Simulation summary

KNa2YCl6 (No. 146), Se at the Cl position (site 1 of 2), 1 of 18 replaced; RS-DDH; theoretical HOMO-LUMO energy gap ΔEHL 3.839 eV; cell spin magnetic moment 1 μ_B; max. atomic spin moment ms 0.720 μ_B
SrMgO2 (No. 152); WC; mh* (harmonic average over directions) 3.362 m_0
Pt7ZnSi2 (No. 139), neutral antisite Zn on the Pt sublattice (12-fold site), 30-atom cell, chemical potentials of the pure elements; r2SCAN; formation enthalpy -0.65 eV
Ba2Cu4SnGe3 (No. 115), neutral Ge vacancy (4-fold site), 30-atom cell, chemical potentials of the pure elements; BEEF-vdW (remark: doubtful: it includes the strain energy of another functional's geometry); formation enthalpy 0.69 eV